DFT results

DFT-HSE06 run on Ca3 Mo1 O6 (space group R-3) finished: atomic volume = 13.8 Å^3/atom
r²SCAN+D4 run on La3Pt4 (space group R-3) finished: shear modulus = 25 GPa, modulus of elasticity = 69 GPa
DFT-HSE06 run on PbSn4Te5 (space group I4/mmm) finished: calculated direct band gap = 0.37 eV
r²SCANh, of the electrons alone, at long wavelengths run on corundum-type indium oxide (space group R-3c) finished: n_max − n_min = 0.051, RI = 2.044; vs observed: In2O3 (Ia-3): refractive index 1.958
DFT-r2SCAN run on Co2 Ge4 Sm3 (space group C2/m) (remark: 4f moments left out) finished: magnetization M = 0.00 Bohr magnetons per atom
r²SCAN+rVV10 run on C1 N4 Si2 (space group Pba2) finished: density ρ = 2.32 g/cm³, formation energy ΔEcp relative to the most competing phases = 96 meV per atom, cohesion energy = 6.03 eV/atom
r²SCAN, from the Fermi surface run on Ca1 Ir1 Si3 (space group I4mm) finished: average plasma frequency = 4.39 eV
DFT-r2SCAN run on Ba1 I1 O6 Tl1 (space group P312) finished: r2SCAN phonon thermal conductivity in the a direction at 300 K from Boltzmann transport theory = 2.32 W/(m K), b-axis κl at T = 300 K obtained by solving the BTE with the r²SCAN functional = 2.32 W/(m K), κph ∥ c (300 K, BTE, r2SCAN) = 1.83 W/(m K), cutoff MFP giving half of the total lattice thermal conductivity at 300 K by the BTE with the r2SCAN meta-GGA = 24.2 nm, mean κ_lat at 300 K with no phonon–isotope scattering (r2SCAN phonon BTE) = 2.16 W/(m K), four-phonon contribution to the total scattering rate of heat-carrying phonons at 300 K (BTE, r2SCAN) = 10.1 %
DFT-r2SCAN run on Ti3O5 (trititanium pentoxide) (space group C2/m), (101) surface finished: surface energy per unit area = 1.04 J/m^2
DFT-r2SCAN run on Li2Cu3 (space group P-1) finished: formation enthalpy = -0.02 eV/atom
DFT-r2SCAN run on Zr3Au2Al (space group Fd-3m) finished: unscreened plasma frequency ωp from the r²SCAN functional = 1.86 eV, r2SCAN square-wire resistivity ρ (w = 8 nm, T = 300 K) = 238.9 μΩ cm, phonon-limited resistivity at 77 K from the Ziman formula (r2SCAN) = 39.83 μΩ cm, electron mean free time in the Drude model at 300 K = 7.01 fs, r2SCAN relative temperature coefficient of the electron-phonon resistivity, d(ln ρ)/dT, at 300 K = 0.348 % per K, maximum-to-minimum directional resistivity ratio from the r²SCAN functional = 1.00
strained cells' levels (r²SCAN, without spin-orbit coupling) run on Sc2O3 (scandium oxide) (space group R-3c) finished: hole deformation potential = 3.0 eV
r²SCAN+rVV10 run on LiInS2 (space group Pna21) finished: shear modulus = 17 GPa, modulus of elasticity = 46 GPa
DFT-r2SCAN run on C5 Ca4 Ni2 Ru1 (space group C2/m) finished: density ρ = 3.78 g/cm³, formation energy ΔEcp relative to the most competing phases = 40 meV per atom, cohesion energy = 5.37 eV/atom, density of states at the Fermi level = 0.39 per eV per atom
r²SCAN+rVV10 run on As1 Sb1 Se3 (space group Pnma), (001) surface finished: ionization potential = 5.32 eV
the bands' velocities (r²SCAN, with PBEsol's spin-orbit correction) run on W (space group Im-3m), spin-orbit: if heavy finished: Drude plasma frequency from r2SCAN, SOC-corrected where applicable = 6.77 eV